Calculations on MgZnHf4N6I2 (I4/mmm) with r2SCAN+SOC (remark: doubtful: it includes the strain energy of another functional's geometry) yield an alloy formation enthalpy from the P4/mmm parent compounds MgHf₂N₃I and ZnHf₂N₃I of -0.318 meV atom⁻¹.